Simulation summary

Compound	Space group	Theory	Remark	Result
antiperovskite InNSc3	Pm-3m	r2SCAN meta-GGA	-	electronic DOS in a window of about ±0.2 eV centered on the Fermi energy 0.481 states/eV per atom
CoSi2V2	P4/mbm	r2SCAN meta-GGA	-	theoretical density 5.748 g cm⁻³; average nearest-neighbor distance ⟨dNN⟩ 2.313 Å; lattice parameter along the a axis 5.766 Å; cell length c 3.772 Å; average distance from the Co site to its 4 nearest neighbors 2.215 Å
AgAu7CoSn3	Imm2	r2SCAN meta-GGA	doubtful	total magnetic moment per atom 0.16 μB per atom
Hg2Mn4SeTe5	Cm	HSE06 hybrid DFT	-	total magnetic moment per atom 1.67 μB per atom
AsIn2P	Pm	mBJ	-	hole eff. mass (directional harmonic avg.) 0.189 m₀
Cl6In2KTi	R3	HSE06 hybrid DFT	-	calculated energy band gap 0.00 eV
Sr2HfNiO6	P4/mmm	DFT-LDA	doubtful: the average over energy may be far from the value at the Fermi level itself, and can even change the other way	electronic DOS in a window of about ±0.2 eV centered on the Fermi energy 1.031 states/eV per atom
CaV2Se4	Pnma	optB88-vdW	-	total magnetic moment per atom 0.57 μB per atom